Computed values

Formula; Symmetry; System; Functional; Result
cubic Sc2O3; Ia-3, #206; Ru-for-Sc substitution, Wyckoff 8a site, 6-fold coordinated by O, mean neighbour distance 2.12 Å; hybrid DFT (HSE06); "nearest-neighbor Ru-O distance (charge state +2) 1.96 angstrom; Ru dopant offset from the lattice site at q = +2 0.00 angstrom; nearest-neighbor Ru-O distance (charge state +1) 2.01 angstrom; Ru dopant offset from the lattice site at q = +1 0.00 angstrom; nearest-neighbor Ru-O distance (charge state 0) 2.06 angstrom; Ru dopant offset from the lattice site at q = 0 0.00 angstrom"
O6 Pb2 Ti1 Zr1; R3m, #160; Ru-for-Zr substitution; DFT (r2SCAN); "nearest-neighbor Ru-O distance (charge state +1) 1.91 angstrom; Ru dopant offset from the lattice site at q = +1 0.14 angstrom; nearest-neighbor Ru-O distance (charge state 0) 1.91 angstrom; Ru dopant offset from the lattice site at q = 0 0.16 angstrom; nearest-neighbor Ru-O distance (charge state -1) 2.00 angstrom; Ru dopant offset from the lattice site at q = -1 0.16 angstrom"